Crystal, Functional, Remark, Result
reaction SiCH3* + H* → CH4* + Si* on Si-terminated ZrSi2(021) (axes c < a < b), rev-vdW-DF2, -, "stretched C-Si bond length in the TS geometry (bond breaking) 2.20 angstrom; d(C–H) at the transition state for the incipient bond 1.43 angstrom; magnitude of the imaginary frequency at the transition state in the rigid-slab approximation 1386 1/cm; net Bader charge of the adsorbate at the transition state -0.17 e; ZPE correction to Ea,fwd -0.10 eV"
dissociation of adsorbed SiC into adsorbed C and Si atoms on the Al/Co-terminated CoAl(110) surface, rev-vdW-DF2, -, "stretched C-Si bond length in the TS geometry (bond breaking) 2.39 angstrom; magnitude of the imaginary frequency at the transition state in the rigid-slab approximation 139 1/cm; net Bader charge of the adsorbate at the transition state -0.95 e; ZPE correction to Ea,fwd -0.03 eV"
SiH3CH3* dissociation to CH3* + SiH3* over the Ru/Si-terminated CsCl-type RuSi(110) slab, rev-vdW-DF2, it probably has a faster way to split, "stretched C-Si bond length in the TS geometry (bond breaking) 2.34 angstrom; magnitude of the imaginary frequency at the transition state in the rigid-slab approximation 182 1/cm; net Bader charge of the adsorbate at the transition state -0.05 e; ZPE correction to Ea,fwd -0.06 eV"
SiH3CH3* → CH3* + SiH3* on Si-terminated PtSi(011) (b < a < c), rev-vdW-DF2, -, "stretched C-Si bond length in the TS geometry (bond breaking) 2.43 angstrom; magnitude of the imaginary frequency at the transition state in the rigid-slab approximation 226 1/cm; net Bader charge of the adsorbate at the transition state -0.08 e; ZPE correction to Ea,fwd -0.06 eV"
the reaction SiH2CH3* → CH3* + SiH2* on Co/Si-terminated CoSi(100), rev-vdW-DF2, -, "stretched C-Si bond length in the TS geometry (bond breaking) 2.31 angstrom; magnitude of the imaginary frequency at the transition state in the rigid-slab approximation 221 1/cm; net Bader charge of the adsorbate at the transition state -0.13 e; ZPE correction to Ea,fwd -0.07 eV"
cyclo[C(CH2CH3)(SiH3)CHCHCHCH]* decomposition to adsorbed ethylcyclopentadienyl and SiH3* over Si-terminated CoSi2(111), rev-vdW-DF2, -, "stretched C-Si bond length in the TS geometry (bond breaking) 2.26 angstrom; magnitude of the imaginary frequency at the transition state in the rigid-slab approximation 242 1/cm; net Bader charge of the adsorbate at the transition state 0.01 e; ZPE correction to Ea,fwd -0.04 eV"
elementary step SiCl2CH2CHCH2* → CH2CHCH2* + SiCl2* on Si-terminated RhSi(011) in the MnP structure (b < a < c setting), rev-vdW-DF2, -, "stretched C-Si bond length in the TS geometry (bond breaking) 2.54 angstrom; magnitude of the imaginary frequency at the transition state in the rigid-slab approximation 119 1/cm; net Bader charge of the adsorbate at the transition state -0.31 e; ZPE correction to Ea,fwd -0.02 eV"
SiCH3* + H* → CH4* + Si* on the silicon-terminated (111) surface of NiSi2, rev-vdW-DF2, -, "stretched C-Si bond length in the TS geometry (bond breaking) 2.23 angstrom; d(C–H) at the transition state for the incipient bond 1.37 angstrom; magnitude of the imaginary frequency at the transition state in the rigid-slab approximation 1231 1/cm; net Bader charge of the adsorbate at the transition state 0.15 e; ZPE correction to Ea,fwd -0.10 eV"
elementary step SiH2CH2CHCH2* → CH2CHCH2* + SiH2* on NiSi(111) with mixed Ni/Si termination, rev-vdW-DF2, -, "stretched C-Si bond length in the TS geometry (bond breaking) 2.21 angstrom; magnitude of the imaginary frequency at the transition state in the rigid-slab approximation 117 1/cm; net Bader charge of the adsorbate at the transition state -1.28 e; ZPE correction to Ea,fwd -0.05 eV"